First-principles data

CoFe2O24P6V3 (P1) was studied in r2SCAN+U, where its stiffness matrix element C44 equals 53.6 GPa, its stiffness matrix element C55 equals 44.8 GPa, its stiffness matrix element C66 equals 49.2 GPa, its stiffness matrix element C14 equals 9.7 GPa, its stiffness matrix element C15 equals 3.3 GPa and its stiffness matrix element C16 equals 2.5 GPa.

Ga3Mg2Pd (Pmm2) was studied in r2SCAN meta-GGA, where its stiffness matrix element C44 equals 49.3 GPa, its stiffness matrix element C55 equals 6.7 GPa and its stiffness matrix element C66 equals 20.3 GPa.

C8H20Br2CoO6 (P-1) was studied in r2SCAN+rVV10, where its stiffness matrix element C24 equals 2.1 GPa, its stiffness matrix element C25 equals 2.7 GPa, its stiffness matrix element C26 equals 10.0 GPa, its stiffness matrix element C34 equals -1.0 GPa, its stiffness matrix element C35 equals -1.5 GPa and its stiffness matrix element C36 equals 1.4 GPa.

Within r2SCAN meta-GGA, AuBa8Pd2Pt (P2/m) is found to have a stiffness matrix element C55 of 12.6 GPa, a stiffness matrix element C66 of 9.5 GPa, a stiffness matrix element C15 of -0.4 GPa, a stiffness matrix element C25 of 0.3 GPa, a stiffness matrix element C35 of -0.2 GPa and a stiffness matrix element C46 of 0.6 GPa.